DFT results

AlScYLaO₆ (I4̄, No. 82) | PBE+rVV10L (remark: doubtful: it includes the strain energy of another functional's geometry) | energy of mixing from LaYAl2O6 and LaYSc2O6 in the I-42m structure -2.135 meV/atom